{"formula": "beta-silicon nitride", "sg": "P63/m", "case": "substitutional Pt on the Si site, charge -1, spin 1/2, about C1 symmetry, nucleus: N with 2 Si at 1.66 Å and 1 Pt at 2.12 Å, 2.12 Å from the atom with the most spin", "xc": "PBEsol on HSE06 geometries", "isotropic hyperfine parameter A_iso of ¹⁴N [MHz]": 39.7, "¹⁴N anisotropic hyperfine constant b (A∥ = a + 2b) [MHz]": 9.75, "¹⁴N nuclear quadrupole coupling constant [MHz]": -2.19, "net spin within the atom's Voronoi cell [electrons]": 0.202}
{"formula": "gallium nitride (GaN)", "case": "N interstitial, charge +2, spin 1/2, about C1 symmetry, nucleus: N with 4 Ga at 1.88 to 1.96 Å, 3.69 Å from the atom with the most spin", "xc": "PBEsol on HSE06 geometries", "isotropic hyperfine parameter A_iso of ¹⁴N [MHz]": 6.11, "¹⁴N anisotropic hyperfine constant b (A∥ = a + 2b) [MHz]": 1.64, "¹⁴N nuclear quadrupole coupling constant [MHz]": 0.55, "net spin within the atom's Voronoi cell [electrons]": 0.031}
{"formula": "sinoite (disilicon dinitride oxide)", "case": "Si vacancy, charge +1, spin 1/2, about C1 symmetry, nucleus: N with 2 N at 1.29 to 1.31 Å, part of the defect, 2.8 Å from the atom with the most spin", "xc": "DD-PBE0 on HSE06 geometries", "remark": "the state is in doubt", "isotropic hyperfine parameter A_iso of ¹⁴N [MHz]": 0.92, "¹⁴N anisotropic hyperfine constant b (A∥ = a + 2b) [MHz]": 0.22, "¹⁴N nuclear quadrupole coupling constant [MHz]": -7.00, "net spin within the atom's Voronoi cell [electrons]": 0.002}
{"formula": "aluminum nitride (AlN)", "case": "complex formed by the N vacancy and interstitial H, charge -1, spin 1/2, about C1 symmetry, nucleus: N with 4 Al at 1.87 to 1.92 Å, 4.8 Å from the atom with the most spin", "xc": "DD-PBE0 on HSE06 geometries", "isotropic hyperfine parameter A_iso of ¹⁴N [MHz]": 23.1, "¹⁴N anisotropic hyperfine constant b (A∥ = a + 2b) [MHz]": 1.96, "¹⁴N nuclear quadrupole coupling constant [MHz]": -0.14, "net spin within the atom's Voronoi cell [electrons]": 0.048}
{"formula": "alpha-quartz silica", "sg": "P3221", "case": "complex formed by substitutional C on the O site and substitutional N on the O site, charge 0, spin 1/2, about C1 symmetry, nucleus: N with 1 C at 1.45 Å and 2 Si at 1.75 to 1.76 Å, part of the defect, 1.45 Å from the atom with the most spin", "xc": "r2SCAN on HSE06 geometries", "remark": "in a test radical the isotropic part was over 25% off the all-electron value", "isotropic hyperfine parameter A_iso of ¹⁴N [MHz]": 11.0, "¹⁴N anisotropic hyperfine constant b (A∥ = a + 2b) [MHz]": 9.38}